Simulation summary

[HSE06 hybrid DFT] Ni3S2 (space group R32), r2SCAN structure: a-axis ρ₀λ figure of merit in the constant-mean-free-path approximation = 15.4 ×10⁻¹⁶ Ω m², product of bulk resistivity and electron mean free path for current along c, with constant mean free path = 16.4 ×10⁻¹⁶ Ω m², ρλ product (constant mean free path, from the direction-averaged conductivity) = 15.7 ×10⁻¹⁶ Ω m²
[r2SCAN + spin-orbit coupling] TiAl3-type Ga3Hf, r2SCAN structure: a-axis ρ₀λ figure of merit in the constant-mean-free-path approximation = 14.6 ×10⁻¹⁶ Ω m², product of bulk resistivity and electron mean free path for current along c, with constant mean free path = 16.3 ×10⁻¹⁶ Ω m², ρλ product (constant mean free path, from the direction-averaged conductivity) = 15.1 ×10⁻¹⁶ Ω m²
[HSE06 hybrid DFT] Pd3NaO4 (space group Pm-3n), r2SCAN structure: resistivity–mean free path product, constant-λ approximation = 22.3 ×10⁻¹⁶ Ω m²
[DFT (PBEsol)] Heusler InAu2Y (space group Fm-3m), r2SCAN structure: resistivity–mean free path product, constant-λ approximation = 11.6 ×10⁻¹⁶ Ω m²
[r2SCAN meta-GGA] AlScGe (space group Cmcm), r2SCAN structure, axes a < c < b: a-axis ρ₀λ figure of merit in the constant-mean-free-path approximation = 14.1 ×10⁻¹⁶ Ω m², ρ₀λ product along b (constant mean free path approximation) = 25.1 ×10⁻¹⁶ Ω m², product of bulk resistivity and electron mean free path for current along c, with constant mean free path = 23.3 ×10⁻¹⁶ Ω m², ρλ product (constant mean free path, from the direction-averaged conductivity) = 19.5 ×10⁻¹⁶ Ω m²
[r2SCAN meta-GGA] LuCu2Si2 (space group I4/mmm), r2SCAN structure: a-axis ρ₀λ figure of merit in the constant-mean-free-path approximation = 18.1 ×10⁻¹⁶ Ω m², product of bulk resistivity and electron mean free path for current along c, with constant mean free path = 18.1 ×10⁻¹⁶ Ω m², ρλ product (constant mean free path, from the direction-averaged conductivity) = 18.1 ×10⁻¹⁶ Ω m²
[r2SCAN meta-GGA] Pt2Li (space group Fd-3m), r2SCAN structure: resistivity–mean free path product, constant-λ approximation = 12.6 ×10⁻¹⁶ Ω m²
[LAK] Ga16Co3Y4 (space group P4/mmm), r2SCAN structure: a-axis ρ₀λ figure of merit in the constant-mean-free-path approximation = 30.3 ×10⁻¹⁶ Ω m², product of bulk resistivity and electron mean free path for current along c, with constant mean free path = 112 ×10⁻¹⁶ Ω m², ρλ product (constant mean free path, from the direction-averaged conductivity) = 40.0 ×10⁻¹⁶ Ω m²
[r2SCAN + spin-orbit coupling] Cu8BaP4 (space group I4/m), r2SCAN structure: a-axis ρ₀λ figure of merit in the constant-mean-free-path approximation = 33.1 ×10⁻¹⁶ Ω m², product of bulk resistivity and electron mean free path for current along c, with constant mean free path = 12.6 ×10⁻¹⁶ Ω m², ρλ product (constant mean free path, from the direction-averaged conductivity) = 21.4 ×10⁻¹⁶ Ω m²
[LAK] Pt3Lu5 (space group P6_3/mcm), r2SCAN structure: a-axis ρ₀λ figure of merit in the constant-mean-free-path approximation = 23.1 ×10⁻¹⁶ Ω m², product of bulk resistivity and electron mean free path for current along c, with constant mean free path = 12.4 ×10⁻¹⁶ Ω m², ρλ product (constant mean free path, from the direction-averaged conductivity) = 18.0 ×10⁻¹⁶ Ω m²
[HSE06 hybrid DFT] OsSi (space group Pm-3m), r2SCAN structure: resistivity–mean free path product, constant-λ approximation = 15.5 ×10⁻¹⁶ Ω m²
[RPBE] Cd2Lu (space group P6/mmm) (remark: not checked against measurements; the phonons aren't converged; the lattice has imaginary phonons at 295 K in one or more functionals): a-axis ρ₀λ figure of merit in the constant-mean-free-path approximation = 13.1 ×10⁻¹⁶ Ω m², product of bulk resistivity and electron mean free path for current along c, with constant mean free path = 8.06 ×10⁻¹⁶ Ω m², direction-averaged ρ₀λ product (constant mean free path approximation) = 10.8 ×10⁻¹⁶ Ω m²
[HSE06 hybrid DFT] IrCa5 (space group Pnma), r2SCAN structure, axes c < a < b: a-axis ρ₀λ figure of merit in the constant-mean-free-path approximation = 28.8 ×10⁻¹⁶ Ω m², ρ₀λ product along b (constant mean free path approximation) = 28.5 ×10⁻¹⁶ Ω m², product of bulk resistivity and electron mean free path for current along c, with constant mean free path = 28.2 ×10⁻¹⁶ Ω m², ρλ product (constant mean free path, from the direction-averaged conductivity) = 28.5 ×10⁻¹⁶ Ω m²
[LAK] Be2Nb3 (space group P4/mbm), r2SCAN structure: a-axis ρ₀λ figure of merit in the constant-mean-free-path approximation = 10.8 ×10⁻¹⁶ Ω m², product of bulk resistivity and electron mean free path for current along c, with constant mean free path = 7.52 ×10⁻¹⁶ Ω m², ρλ product (constant mean free path, from the direction-averaged conductivity) = 9.43 ×10⁻¹⁶ Ω m²
[DFT (PBEsol)] filled skutterudite Os4LaSb12, r2SCAN structure: resistivity–mean free path product, constant-λ approximation = 34.4 ×10⁻¹⁶ Ω m²
[RPBE] ZrSi2-type LuGe2 (remark: not checked against measurements): a-axis ρ₀λ figure of merit in the constant-mean-free-path approximation = 13.4 ×10⁻¹⁶ Ω m², ρ₀λ product along b (constant mean free path approximation) = 20.4 ×10⁻¹⁶ Ω m², product of bulk resistivity and electron mean free path for current along c, with constant mean free path = 9.53 ×10⁻¹⁶ Ω m², direction-averaged ρ₀λ product (constant mean free path approximation) = 13.1 ×10⁻¹⁶ Ω m²